rev-vdW-DF2 gives Sn3Si6C [Imm2] (+3% biaxial strain in the (001) plane) a N(E) within ~0.2 eV of EF of 0.168 states/eV per atom, a strain energy of 15.42 meV per atom and an average in-plane normal stress (+ tensile, − compressive) of 3.466 GPa.
DFT-r2SCAN predicts that Al1 Co1 Ir1 Ti1 [F-43m] (at p = 4 GPa) has a N(E) within ~0.2 eV of EF of 0.266 states/eV per atom, an avg. Fermi velocity vF of 4.599 10⁵ m/s, a near-EF spin polarization of 99.94 % and a largest atomic spin magnetic moment of 1.264 μ_B.
DFT-PBEsol predicts that Nb1 Pt3 [Pm-3m] has a N(E) within ~0.2 eV of EF of 1.341 states/eV per atom and an avg. Fermi velocity vF of 2.552 10⁵ m/s.
DFT-PBEsol gives Ta3 Ti1 W2 [P3m1] a N(E) within ~0.2 eV of EF of 1.088 states/eV per atom, a Hill-averaged shear modulus GH of 80.23 GPa, an E_Hill of 215.2 GPa, an elastic modulus C11 of 326.2 GPa, an elastic modulus C12 of 180.7 GPa and an elastic modulus C13 of 170.8 GPa.